Simulation summary

Calculations on Sb on Al's site in Ru2Al3 in I4/mmm (the lowest of the inequivalent sites, rich limits set by the pure elements or spontaneous vacancies, ignoring other compounds) with r2SCAN meta-GGA (remark: not checked against measurements) yield a dissolution energy of Sb from bulk Sb (Ru-rich) of 0.01 eV and a dissolution energy of Sb from bulk Sb (Al-rich) of 1.29 eV.
Calculations on gallium-site rhodium (Rh_{Ga}) in monoclinic gallium oxide (Ga site, CN = 6 (O), d_avg = 2.00 Å, M = 2 μB (q = +2), 1 μB (q = +1)) with r2SCAN meta-GGA (remark: one charge would lose its carrier to a band) yield a mass-weighted atomic displacement between the relaxed +2 and +1 charge states of 1.22 amu^½ Å and a largest shift in atomic position between the relaxed +2 and +1 charge states of 0.06 Å.
With binary-encounter-Bethe (BEB) theory on G0W0 levels//ωB97X-D3(BJ), we obtain for gaseous PH2I (name: iodophosphine) (remark: not checked against measurements) a Maxwell-averaged electron ionisation rate coefficient ⟨σv⟩ at Te = 2 eV of 5.2e-16 m³/s, a Maxwell-averaged electron ionisation rate coefficient ⟨σv⟩ at Te = 3 eV of 3.7e-15 m³/s, a Maxwell-averaged electron ionisation rate coefficient ⟨σv⟩ at Te = 5 eV of 2.1e-14 m³/s and a Maxwell-averaged electron ionisation rate coefficient ⟨σv⟩ at Te = 10 eV of 9.1e-14 m³/s.
Calculations on a Zn atom (with a share of the trapped electrons; neighbours O at 1.95, 1.96 and 2.05 Å; nearest metal Ga at 2.65 Å; 1.91 Å from the defect) at an O vacancy holding one H (charge -1; as H on metal; the missing O was bonded to 1 In, 1 Ga and 2 Zn; nearest metals Ga at 1.5 Å, Zn at 1.9 Å, In at 2.0 Å, Zn at 2.7 Å and Zn at 2.8 Å) in amorphous In-Ga-Zn oxide (In:Ga:Zn = 5:1:6) with LAK ΔSCF on r2SCAN geometries (remark: not checked against measurements; a learned potential made the glass; it may ionize in a larger cell; metals trap two of the electrons, and in HSE06 such forms are almost never as stable as charge +1; without the cell's charged background, about 0.2 eV higher per unit of positive charge) yield a Zn 2p core-level shift (CLS) from the mean Zn binding energy in the pristine film of 0.25 eV.
Calculations on SiH2Cl2(ads) → SiH2Cl(ads) + Cl(ads) over Si-precovered (14.4 per nm²) Ru/Si-terminated RuSi(110) of the CsCl type (slab cell with a surface area of 0.97 nm²) with optB88-vdW//rev-vdW-DF2 (remark: the same calculation in rev-vdW-DF2 missed its lab check on clean surfaces' barriers; it binds differently on the clean surface) yield a TS energy shift, covered minus clean surface, gas-referenced of 1.14 eV.
Calculations on a Ge DB (Si3≡Ge•) near the relaxed-Si0.75Ge0.25(001)/SiO2 interface (0.5 Å into the Si0.75Ge0.25 from interface 2, total charge 0, reaction: Ge• + HCl → Ge-Cl + H) with r2SCAN + harmonic transition-state theory (remark: one path at one site in one model; the released atom ends up bonded, not free; only H's modes are counted, with one too many at the saddle; no tunnelling; not checked against measurements) yield a hydrogen/deuterium rate ratio of the forward reaction at 125 °C of 1.3, a hydrogen/deuterium rate ratio of the forward reaction at 400 °C of 1.1, a kr,H/kr,D at 125 °C of 0.7 and a kr,H/kr,D at 400 °C of 0.9.
Calculations on a single Co adatom on Ta(110) with Cu in a quarter of its top layer with transition-state theory on RPBE with r2SCAN+rVV10's prefactor (remark: not checked against measurements; the adatom is metastable, as it's lower once it enters or rearranges the surface; functionals disagree on its spin; the added element's arrangement is assumed) yield a Γ_hop per path in the easiest direction at 25 °C of 1.1 s⁻¹, a Γ_hop per path in the easiest direction at 100 °C of 390 s⁻¹, a Γ_hop per path in the easiest direction at 250 °C of 310000 s⁻¹ and a Γ_hop per path in the easiest direction at 400 °C of 1.3e+07 s⁻¹.
Calculations on a neutral As atom on C's site in H/diamond(110) (in-plane supercell area 1.07 nm²) with r2SCAN+rVV10 (remark: a carrier lies partly on the slab's underside; its electronic state is in doubt) yield a d_mean of the As–host bonds, As in the 2nd atomic layer of 1.80 Å, an average As–host bond length for As in the third atomic layer of 1.77 Å, a mean length of the As atom's bonds to the host in the fourth atomic layer of 1.77 Å and an average bond length between As and its host neighbors in the fifth atomic layer of 1.76 Å.